{"compound": "TaV2Nb2Si10", "space_group": "I4/mmm", "method": "LDA", "density of states within about 0.4 eV of the Fermi level [states/eV per atom]": 0.384}
{"compound": "Fe3B", "space_group": "Pnma", "method": "PBEsol", "density of states within about 0.4 eV of the Fermi level [states/eV per atom]": 1.014, "spin polarisation near the Fermi level [%]": 9.79, "largest spin moment on one atom [μB]": 2.063}
{"compound": "B5Al3PSb7", "space_group": "Pmm2", "method": "HSE06", "remark": "doubtful", "theoretical smallest direct gap [eV]": 0.378}
{"compound": "YZrPt2", "space_group": "P4/mmm", "method": "PBEsol", "theoretical band gap [eV]": 0.0}